Computed values

With r²SCAN-L, we obtain for the tantalum zirconium carbide Ta5ZrC3 (space group P3m1) a density of electronic states g(E) within roughly 0.2 eV on either side of the Fermi level of 0.417 states/eV per atom.
With mTASK, we obtain for Hf2SnSiO8 (space group Cmm2) an average electron effective mass of 0.76 m_0.
Calculations on LaFe2SiP (space group I4mm) with DFT-HSE06 yield a bulk modulus B0 of 128 GPa.
Calculations on the silver sodium iridium hydride Ag2NaIrH6 (space group Fm-3m) with DFT-PBEsol yield an average electron effective mass of 0.61 m_0.
Calculations on Na2TlInBr4 (space group P2/m) (+3% uniaxial strain along [100], other dimensions held) with N12-SX yield a calculated direct gap Eg,dir of 3.523 eV.
With HISS, we obtain for intermetallic TaRhPtPd (space group I-4m2) a volume per atom of 14.9 Å³/atom.
Calculations on intermetallic HfZrCo2Zn (space group C2) with DFT-HSE06 yield a volume per atom of 15.4 Å³/atom.
With SevenNet-0 (machine-learned potential), we obtain for the tantalum niobium vanadium nitride TaNbVN3 (space group P-6) a Voigt–Reuss–Hill shear modulus of 55.27 GPa, a Young's modulus E in the Hill approximation of 154.7 GPa, an elastic stiffness coefficient c11 of 284.5 GPa, an elastic stiffness coefficient c12 of 222.1 GPa, an elastic stiffness coefficient c13 of 216.2 GPa and an elastic stiffness coefficient c33 of 500.4 GPa.
With DD-r²SCANH, we obtain for Cu2ZnSiS2Se2 (space group Fmm2) a calculated energy gap of 2.12 eV.
Calculations on La2CuAuZn4Sn2 (space group Amm2) with DFT-PBEsol yield a ΔHf of -0.48 eV/atom.
Calculations on 1T-NbSe2 (space group P-3m1) (-0.75% uniaxial strain along [1-100]) with GFN1-xTB (tight binding) yield a lowest Γ-point phonon frequency excluding acoustic modes (imaginary reported as negative) of 103.1 1/cm.
Calculations on NaCuGa2O4 (space group P-6m2) with PBEsol+U yield a volume per atom of 11.6 Å³/atom.
With GW (G0W0 from HSE06), we obtain for SrTiSi2O7 (space group Cmcm) (+1.5% uniaxial strain along [001]) a calculated energy gap of 7.34 eV.
Calculations on Re3S3Se2Te (space group P3m1) with HSE06+D3(BJ) (remark: doubtful: it includes the strain energy of another functional's geometry) yield a ΔHf of -0.16 eV/atom.
With LAK, we obtain for B3N2As (space group P3m1) (pressurized to 8 GPa) a calculated energy gap of 0.00 eV.
Calculations on intermetallic SrPdAg4 (space group P-6m2) (biaxially strained by -3% in the (10-10) plane) with PET-OMAD-S (machine-learned potential) (remark: without LO-TO splitting) yield a highest-frequency Γ mode without LO–TO splitting of 232 1/cm.